{"compound": "monoclinic SiGeP2O", "space_group": "P2_1, no. 4", "method": "PBEsol", "electron effective mass m* [m_0]": 0.36}
{"compound": "trigonal Hf2TaC3", "space_group": "P-3m1, no. 164", "method": "PBEsol", "DOS within ~0.2 eV of E_F [states/eV per atom]": 0.231, "shear modulus (VRH average) [GPa]": 214.1, "E_Hill [GPa]": 513.8, "second-order elastic constant C11 [GPa]": 561.5, "second-order elastic constant C12 [GPa]": 137.6, "second-order elastic constant C13 [GPa]": 157.6}
{"compound": "rhombohedral V3MnLi2O8", "space_group": "R3m, no. 160", "method": "r²SCAN", "total magnetic moment per atom [μB/atom]": 0.57}
{"compound": "trirutile-type lithium hexafluorotitanate", "system": "lattice parameters set to Li2MnF6 values", "method": "PBEsol0", "calculated energy band gap [eV]": 7.45}
{"compound": "tetragonal SnZrPb2O6", "space_group": "P4mm, no. 99", "system": "lattice parameters set to Pb2ZrTiO6 values", "method": "r²SCAN", "calculated minimum direct energy gap [eV]": 3.056}
{"compound": "H2ZnO2", "system": "sheet, +0.5% biaxial strain in its plane", "method": "PBE+D3", "remark": "without LO-TO splitting", "ω_max(Γ) [cm-1]": 3690}
{"compound": "cubic Co2Mo", "space_group": "Fd-3m, no. 227", "method": "PBEsol", "remark": "doubtful", "heat of formation [eV/atom]": -0.01}
{"compound": "tetragonal AlAgPtCo", "space_group": "P4mm, no. 99", "method": "PBE", "heat of formation [eV/atom]": -0.16}